First-principles data

SiP₂O₇ [P6₃/m], (0001) biaxial strain, ε = +1%; PBEsol; strain component in the direction normal to (0001): -0.276 %
MoCo [R-3m], +1.5% biaxial strain in the (0001) plane; PBE; strain component in the direction normal to (0001): -0.807 %
Sr₂Cl₂BrI [R3m], (0001) biaxial strain, ε = +2.4%; PBE; strain component in the direction normal to (0001): -4.103 %
SrTiO₃ [P6₃/mmc], (0001) biaxial strain, ε = +3.6%; PBE; strain component in the direction normal to (0001): -1.921 %
Ir3Ni3GeSi2 [P-6], -0.75% biaxial strain in the (0001) plane; PBE; strain component in the direction normal to (0001): 0.894 %
zeta′-Au₅Sn, (0001) biaxial strain, ε = -1.5%; PBE; strain component in the direction normal to (0001): 1.762 %
TaWS2Se2 [P-6m2], +1.5% biaxial strain in the (0001) plane; r2SCAN+D3(BJ); strain component in the direction normal to (0001): -0.472 %
Rh₃Si₂ [P3̄m1], (0001) biaxial strain, ε = +1%; r2SCAN; strain component in the direction normal to (0001): -1.138 %